Simulation summary

Crystal & System & Method & Remark & Result \\
\hline
the aqueous equilibrium [Ga(H2O)6]³⁺ + NCS⁻ ⇌ [Ga(NCS)(H2O)5]²⁺ + H2O & ligand, in any protonation state: thiocyanate & DLPNO-CCSD(T)/CBS//B3LYP-D4 plus ωB97M-V/SMD solvation with no outer waters & the same calculation in ωB97M-V/SMD missed its lab check; the method's mean absolute error on like measurements is 9.5 log units & lg K for complex formation at 25 °C 9.0 \\
aqueous equilibrium [Sn(H2O)5]²⁺ + C2H4O7P2⁴⁻ ⇌ [Sn(C2H4O7P2)(H2O)2]²⁻ + 3 H2O & ligand, in any protonation state: 1-hydroxyethane-1,1-diphosphonate & ωB97M-V/SMD//B3LYP-D4 with 12 explicit outer waters & this method missed its lab check; the method's mean absolute error on like measurements is 1.8 log units & lg K for complex formation at 25 °C 20.7; Δ$_r$G° at 25 °C -118.0 kJ/mol \\
displacement of one H$_2$O from [Ni(HO$_2$)$_2$(H$_2$O)$_4$] by HO$_2$⁻ to yield [Ni(HO$_2$)$_3$(H$_2$O)$_3$]⁻ in water & ligand, in any protonation state: peroxide & ωB97M-V/SMD//B3LYP-D4 with no outer waters & this method missed its lab check; the method's mean absolute error on like measurements is 8.1 log units & lg K for complex formation at 25 °C 8.2; Δ$_r$G° at 25 °C -46.8 kJ/mol \\
reaction [Sn(H$_2$O)$_5$]²⁺ + C$_6$H$_4$N$_3$⁻ ⇌ [Sn(C$_6$H$_5$N$_3$)(OH)(H$_2$O)$_2$]⁺ + 2 H$_2$O in aqueous solution & ligand, in any protonation state: benzotriazole & r²SCAN-D4/SMD//B3LYP-D4 with no outer waters & the same calculation in ωB97M-V/SMD missed its lab check; the method's mean absolute error on like measurements is 8.8 log units & lg K for complex formation at 25 °C 11.2 \\
the aqueous equilibrium [CdF2(H2O)4] + F⁻ ⇌ [CdF3(H2O)2]⁻ + 2 H2O & - & ωB97M-V/SMD//B3LYP-D4 with no outer waters & this method missed its lab check; the method's mean absolute error on like measurements is 8.1 log units & lg K for complex formation at 25 °C 9.8; Δ$_r$G° at 25 °C -55.9 kJ/mol \\
the aqueous equilibrium [Pt(H2O)4]²⁺ + Cl⁻ ⇌ [PtCl(H2O)3]⁺ + H2O & - & ωB97M-V/C-PCM//B3LYP-D4 with no outer waters & the same calculation in ωB97M-V/SMD missed its lab check & lg K for complex formation at 25 °C 18.5 \\
reaction [Hg(H$_2$O)$_6$]²⁺ + C$_2$H$_2$N$_3$⁻ ⇌ [Hg(C$_2$H$_3$N$_3$)(OH)(H$_2$O)]⁺ + 4 H$_2$O in aqueous solution & ligand, in any protonation state: 1,2,4-triazole & PBE0-D3(BJ)/SMD//B3LYP-D4 with no outer waters & the same calculation in ωB97M-V/SMD missed its lab check; the method's mean absolute error on like measurements is 8.8 log units & lg K for complex formation at 25 °C 26.0 \\
aqueous-phase ligand substitution ([Cu(H$_2$O)$_4$]⁺ + C$_6$H$_{15}$NO$_3$ → [Cu(C$_6$H$_{15}$NO$_3$)(H$_2$O)]⁺ + 3 H$_2$O) & ligand, in any protonation state: triethanolamine & PBE0-D3(BJ)/SMD//B3LYP-D4 with 12 explicit outer waters & the same calculation in ωB97M-V/SMD missed its lab check; the method's mean absolute error on like measurements is 2.2 log units & lg K for complex formation at 25 °C 7.2 \\
the aqueous equilibrium [VO(H2O)5]²⁺ + NH3 ⇌ [VO(NH3)(H2O)4]²⁺ + H2O & - & PBE0-D3(BJ)/SMD//B3LYP-D4 with 12 explicit outer waters & the same calculation in ωB97M-V/SMD missed its lab check; the method's mean absolute error on like measurements is 2.2 log units; a structure keeps a stray imaginary mode & lg K for complex formation at 25 °C 5.9 \\
the aqueous equilibrium [VF4(H2O)2]⁻ + F⁻ ⇌ [VF5(H2O)]²⁻ + H2O & - & PBE0-D3(BJ)/SMD//B3LYP-D4 with 12 explicit outer waters & the same calculation in ωB97M-V/SMD missed its lab check; the method's mean absolute error on like measurements is 2.2 log units & lg K for complex formation at 25 °C 0.4 \\
[Cu(H$_2$O)$_6$]²⁺(aq) + I⁻(aq) ⇌ [CuI(H$_2$O)$_4$]⁺(aq) + 2 H$_2$O & - & ωB97M-V/C-PCM//B3LYP-D4 with no outer waters & the same calculation in ωB97M-V/SMD missed its lab check & lg K for complex formation at 25 °C 5.0 \\
complexation equilibrium [Ba(H$_2$O)$_9$]²⁺ + NO$_3$⁻ ⇌ [Ba(NO$_3$)(H$_2$O)$_8$]⁺ + H$_2$O in water & ligand, in any protonation state: nitrate & ωB97M-V/C-PCM//B3LYP-D4 with no outer waters & the same calculation in ωB97M-V/SMD missed its lab check & lg K for complex formation at 25 °C 0.5 \\
ligand exchange reaction [Ni(NH$_2$OH)(H$_2$O)$_5$]²⁺ + NH$_2$OH → [Ni(NH$_2$OH)$_2$(H$_2$O)$_4$]²⁺ + H$_2$O in water & ligand, in any protonation state: hydroxylamine & ωB97M-V/SMD//B3LYP-D4 with no outer waters & this method missed its lab check; the method's mean absolute error on like measurements is 8.1 log units & lg K for complex formation at 25 °C 2.6; Δ$_r$G° at 25 °C -14.8 kJ/mol \\
reaction [Fe(C$_2$O$_4$)(H$_2$O)$_4$]⁺ + C$_2$O$_4$²⁻ ⇌ [Fe(C$_2$O$_4$)$_2$(H$_2$O)$_2$]⁻ + 2 H$_2$O in aqueous solution & ligand, in any protonation state: oxalate & ωB97M-V/SMD//B3LYP-D4 with no outer waters & this method missed its lab check; the method's mean absolute error on like measurements is 8.1 log units & lg K for complex formation at 25 °C 20.5; Δ$_r$G° at 25 °C -116.8 kJ/mol \\
solution-phase equilibrium C$_2$H$_8$N$_2$ + [Ru(H$_2$O)$_6$]²⁺ ⇌ [Ru(C$_2$H$_8$N$_2$)(H$_2$O)$_4$]²⁺ + 2 H$_2$O (solvent: water) & ligand, in any protonation state: ethylenediamine & PBE0-D3(BJ)/SMD//B3LYP-D4 with no outer waters & the same calculation in ωB97M-V/SMD missed its lab check; the method's mean absolute error on like measurements is 8.8 log units & lg K for complex formation at 25 °C 25.1 \\
C$_3$H$_3$N$_2$⁻ binding to [Ag(H$_2$O)$_5$]⁺ in water to give [Ag(C$_3$H$_4$N$_2$)(OH)] with release of 4 H$_2$O & ligand, in any protonation state: pyrazole & ωB97M-V/SMD//B3LYP-D4 with no outer waters & this method missed its lab check; the method's mean absolute error on like measurements is 8.1 log units; a structure keeps a stray imaginary mode & lg K for complex formation at 25 °C 14.0; Δ$_r$G° at 25 °C -80.0 kJ/mol \\
[Ga(H$_2$O)$_6$]³⁺ + CHO$_2$⁻ ⇌ [Ga(CHO$_2$)(H$_2$O)$_5$]²⁺ + H$_2$O in water & ligand, in any protonation state: formate & ωB97M-V/SMD//B3LYP-D4 with 12 explicit outer waters & this method missed its lab check; the method's mean absolute error on like measurements is 1.8 log units & lg K for complex formation at 25 °C 1.9; Δ$_r$G° at 25 °C -10.9 kJ/mol \\
aqueous equilibrium [Cu(SO4)(H2O)5] + SO4²⁻ ⇌ [Cu(SO4)2(H2O)4]²⁻ + H2O & ligand, in any protonation state: sulfate & ωB97M-V/SMD//B3LYP-D4 with no outer waters & this method missed its lab check; the method's mean absolute error on like measurements is 8.1 log units & lg K for complex formation at 25 °C 8.2; Δ$_r$G° at 25 °C -47.0 kJ/mol \\
aqueous-phase conversion of [Bi(H$_2$O)$_8$]³⁺ to [Bi(C$_3$H$_4$N$_2$)(OH)(H$_2$O)$_5$]²⁺ by uptake of C$_3$H$_3$N$_2$⁻ and loss of 2 H$_2$O & ligand, in any protonation state: imidazole & ωB97M-V/SMD//B3LYP-D4 with no outer waters & this method missed its lab check; the method's mean absolute error on like measurements is 8.1 log units & lg K for complex formation at 25 °C 22.0; Δ$_r$G° at 25 °C -125.5 kJ/mol \\
[Co(H$_2$O)$_6$]³⁺ + C$_2$H$_3$O$_2$⁻ ⇌ [Co(C$_2$H$_3$O$_2$)(H$_2$O)$_5$]²⁺ + H$_2$O in water & ligand, in any protonation state: acetate & ωB97M-V/SMD//B3LYP-D4 with 12 explicit outer waters plus a DLPNO-CCSD(T) correction found without them & the same calculation in ωB97M-V/SMD missed its lab check; the method's mean absolute error on like measurements is 2.3 log units & lg K for complex formation at 25 °C 6.9 \\
reaction [Zn(H$_2$O)$_6$]²⁺ + C$_3$H$_6$NO$_3$⁻ ⇌ [Zn(C$_3$H$_6$NO$_3$)(H$_2$O)$_4$]⁺ + 2 H$_2$O in aqueous solution & ligand, in any protonation state: L-serinate & PBE0-D3(BJ)/SMD//B3LYP-D4 with 12 explicit outer waters & the same calculation in ωB97M-V/SMD missed its lab check; the method's mean absolute error on like measurements is 2.2 log units & lg K for complex formation at 25 °C 9.3 \\
aqueous equilibrium [CdF3(H2O)2]⁻ + F⁻ ⇌ [CdF4]²⁻ + 2 H2O & - & ωB97M-V/SMD//B3LYP-D4 with no outer waters & this method missed its lab check; the method's mean absolute error on like measurements is 8.1 log units & lg K for complex formation at 25 °C 8.2; Δ$_r$G° at 25 °C -46.9 kJ/mol \\
binding of Cl⁻ to [RhCl5(H2O)]²⁻ in water to give [RhCl6]³⁻ and H2O & - & r²SCAN-D4/SMD//B3LYP-D4 with no outer waters & the same calculation in ωB97M-V/SMD missed its lab check; the method's mean absolute error on like measurements is 8.8 log units & lg K for complex formation at 25 °C -2.0 \\
reaction [CoF(H$_2$O)$_5$]⁺ + F⁻ ⇌ [CoF$_2$(H$_2$O)$_4$] + H$_2$O in aqueous solution & - & ωB97M-V/SMD//B3LYP-D4 with no outer waters & this method missed its lab check; the method's mean absolute error on like measurements is 8.1 log units & lg K for complex formation at 25 °C 10.3; Δ$_r$G° at 25 °C -58.7 kJ/mol \\
aqueous-phase ligand exchange [Zn(H$_2$O)$_6$]²⁺ + HPO$_4$²⁻ → [Zn(HPO$_4$)(H$_2$O)$_5$] + H$_2$O & ligand, in any protonation state: phosphate & PBE0-D3(BJ)/SMD//B3LYP-D4 with no outer waters & the same calculation in ωB97M-V/SMD missed its lab check; the method's mean absolute error on like measurements is 8.8 log units & lg K for complex formation at 25 °C 13.7 \\
aqueous equilibrium [Cu(H2O)6]²⁺ + C10H12N2O8⁴⁻ ⇌ [Cu(C10H12N2O8)]²⁻ + 6 H2O & ligand, in any protonation state: ethylenediaminetetraacetate & PBE0-D3(BJ)/SMD//B3LYP-D4 with no outer waters & the same calculation in ωB97M-V/SMD missed its lab check; the method's mean absolute error on like measurements is 8.8 log units & lg K for complex formation at 25 °C 50.2 \\
reaction [Ca(H$_2$O)$_9$]²⁺ + HO$_2$⁻ ⇌ [Ca(HO$_2$)(H$_2$O)$_6$]⁺ + 3 H$_2$O in aqueous solution & ligand, in any protonation state: peroxide & PBE0-D3(BJ)/SMD//B3LYP-D4 with no outer waters & the same calculation in ωB97M-V/SMD missed its lab check; the method's mean absolute error on like measurements is 8.8 log units & lg K for complex formation at 25 °C 11.2 \\
aqueous-phase ligand substitution ([Ag(NH$_2$OH)(H$_2$O)$_3$]⁺ + NH$_2$OH → [Ag(NH$_2$OH)$_2$(H$_2$O)]⁺ + 2 H$_2$O) & ligand, in any protonation state: hydroxylamine & ωB97M-V/SMD//B3LYP-D4 with no outer waters & this method missed its lab check; the method's mean absolute error on like measurements is 8.1 log units & lg K for complex formation at 25 °C 3.3; Δ$_r$G° at 25 °C -18.7 kJ/mol \\
anation of aqueous [Pd(H$_2$O)$_4$]²⁺ by Cl⁻ yielding [PdCl(H$_2$O)$_3$]⁺ + H$_2$O & - & r²SCAN-D4/SMD//B3LYP-D4 with 12 explicit outer waters & the same calculation in ωB97M-V/SMD missed its lab check; the method's mean absolute error on like measurements is 1.9 log units; a structure keeps a stray imaginary mode & lg K for complex formation at 25 °C 5.0 \\
complexation equilibrium [Mn(H$_2$O)$_6$]²⁺ + C$_3$H$_3$N$_2$⁻ ⇌ [Mn(C$_3$H$_4$N$_2$)(OH)(H$_2$O)$_4$]⁺ + H$_2$O in water & ligand, in any protonation state: imidazole & ωB97M-V/SMD//B3LYP-D4 with no outer waters & this method missed its lab check; the method's mean absolute error on like measurements is 8.1 log units & lg K for complex formation at 25 °C 8.0; Δ$_r$G° at 25 °C -45.7 kJ/mol \\
[Ru(H$_2$O)$_6$]³⁺(aq) + N$_2$H$_4$(aq) ⇌ [Ru(N$_2$H$_4$)(H$_2$O)$_5$]³⁺(aq) + H$_2$O & ligand, in any protonation state: hydrazine & PBE0-D3(BJ)/SMD//B3LYP-D4 with no outer waters & the same calculation in ωB97M-V/SMD missed its lab check; the method's mean absolute error on like measurements is 8.8 log units & lg K for complex formation at 25 °C 15.2 \\
ligand exchange reaction [Zn(H$_2$O)$_6$]²⁺ + CH$_5$N → [Zn(CH$_5$N)(H$_2$O)$_5$]²⁺ + H$_2$O in water & ligand, in any protonation state: methylamine & r²SCAN-D4/SMD//B3LYP-D4 with 12 explicit outer waters & the same calculation in ωB97M-V/SMD missed its lab check; the method's mean absolute error on like measurements is 1.9 log units & lg K for complex formation at 25 °C 3.3 \\